Computed values

When ordered AlAs₀.₆Sb₀.₄ (R3m) is calculated with PBEsol, the hole conductivity effective mass (directional harmonic mean) is 0.211 m₀.
When O₄SiTi (Ima2) (at a pressure of 3 GPa) is calculated with PBEsol (remark: doubtful), the hole conductivity effective mass (directional harmonic mean) is 1.808 m₀.
When InPO4 (P3121) (+3% shear strain between [1-100] and [11-20]) is calculated with r2SCAN+rVV10 (remark: doubtful), the hole conductivity effective mass (directional harmonic mean) is 3.562 m₀.
When a sheet of NbReS4 (+4.8% biaxial strain in its plane) is calculated with PBE, the hole conductivity effective mass (directional harmonic mean) is 1.071 m₀, the elastic strain energy is 60.85 meV per atom and the average in-plane stress (tensile positive) is 6.351 N/m.
When O₃RuTi (R3c) (at a pressure of 5 GPa) is calculated with PW91, the hole conductivity effective mass (directional harmonic mean) is 0.803 m₀.
We ran PBE on Al₂Ga₃InN₆ (Cm) ((001) biaxial strain, ε = -0.75%) and found that its hole conductivity effective mass (directional harmonic mean) is 0.560 m₀, its elastic strain energy is 1.690 meV per atom and its ⟨σ∥⟩ (tension positive) is -2.898 GPa.
When Sc3AlIn2N6 (P31m) is calculated with PBEsol, the hole conductivity effective mass (directional harmonic mean) is 1.380 m₀.
We ran RPBE on Li4ZrTiSi2O10 (P4mm) (+2.4% biaxial strain in the (001) plane, other dimensions held) and found that its hole conductivity effective mass (directional harmonic mean) is 1.633 m₀.
When wurtzite MgO (P63mc) (at 3 GPa) is calculated with WC, the hole conductivity effective mass (directional harmonic mean) is 0.858 m₀.
We ran LDA on Al₃In₂N₇Sc₂ (R3m) and found that its hole conductivity effective mass (directional harmonic mean) is 0.628 m₀.
We ran PBEsol on AlO₆ScY₂ (P4/mmm) (in the La₂ScAlO₆ lattice) (remark: doubtful) and found that its hole conductivity effective mass (directional harmonic mean) is 1.044 m₀.
When Al₂LuO₆Sc (P-6m2) is calculated with PBEsol, the hole conductivity effective mass (directional harmonic mean) is 0.873 m₀.
We ran optB88-vdW on Ge₃O₉SnTi₂ (P4/mmm) and found that its hole conductivity effective mass (directional harmonic mean) is 1.393 m₀.
We ran PBEsol on HfO₆Sr₂Zr (P4/mbm) (remark: doubtful) and found that its hole conductivity effective mass (directional harmonic mean) is 2.551 m₀.
When h-BN (P6₃/mmc) ((0001) biaxial strain, ε = +3%) is calculated with r²SCAN (remark: doubtful), the hole conductivity effective mass (directional harmonic mean) is 1.028 m₀.
We ran revTPSS on NbO₄Y (P-4m2) (at a pressure of 2 GPa) (remark: doubtful) and found that its hole conductivity effective mass (directional harmonic mean) is 1.328 m₀.
We ran PBE on ferroelectric orthorhombic HfO₂ and found that its hole conductivity effective mass (directional harmonic mean) is 1.918 m₀.
We ran PBE on F₄O₂V₃ (Pmn2₁) (remark: doubtful: the gap is so narrow that the bands may be inverted) and found that its hole conductivity effective mass (directional harmonic mean) is 3.939 m₀.
When Li4H3O3I (P21/m) is calculated with LAK (remark: doubtful), the hole conductivity effective mass (directional harmonic mean) is 2.106 m₀.
We ran PBE on Al2AsSb (R3m) and found that its hole conductivity effective mass (directional harmonic mean) is 0.179 m₀.
When Cd₄SeTe₆Zn₃ (Cm) is calculated with PBE+D3, the hole conductivity effective mass (directional harmonic mean) is 0.182 m₀.
When ordered AlP₀.₆As₀.₄ (R3m) is calculated with LDA, the hole conductivity effective mass (directional harmonic mean) is 0.332 m₀.
When AsGa₃P₂ (Cm) is calculated with r²SCAN, the hole conductivity effective mass (directional harmonic mean) is 0.238 m₀.
We ran LDA on Y3Al5N8 (Cmm2) and found that its hole conductivity effective mass (directional harmonic mean) is 0.450 m₀.
When Ag₂NbO₆Ta (R3) ((0001) in-plane biaxial strain of +3.6%, no out-of-plane cell relaxation) is calculated with TPSS, the hole conductivity effective mass (directional harmonic mean) is 2.189 m₀.
When Sr2PbTi3O9 (P4/mmm) (+1% biaxial strain in the (001) plane, other dimensions held) is calculated with r²SCAN (remark: doubtful), the hole conductivity effective mass (directional harmonic mean) is 1.478 m₀.
When Cl₃Y (R-3) (at a pressure of 1 GPa) is calculated with optB88-vdW, the hole conductivity effective mass (directional harmonic mean) is 1.151 m₀.
We ran PBE+D3(BJ) on HfS₆Sn₂ (P-3m1) ((0001) biaxial strain, ε = -1%) and found that its hole conductivity effective mass (directional harmonic mean) is 0.918 m₀, its elastic strain energy is 2.323 meV per atom and its ⟨σ∥⟩ (tension positive) is -1.638 GPa.
We ran revTPSS on BiLiO₆SnTi (R3) and found that its hole conductivity effective mass (directional harmonic mean) is 2.208 m₀.
When HfO₆Pb₂Sn (P4/mmm) (at a pressure of 10 GPa) is calculated with revTPSS, the hole conductivity effective mass (directional harmonic mean) is 0.459 m₀.
When CdO₄Pb₂Zn (I4mm) is calculated with r2SCAN+rVV10, the hole conductivity effective mass (directional harmonic mean) is 0.967 m₀.
We ran rSCAN on a sheet of BiSbSeTe2 (+1% biaxial strain in its plane) and found that its hole conductivity effective mass (directional harmonic mean) is 0.559 m₀.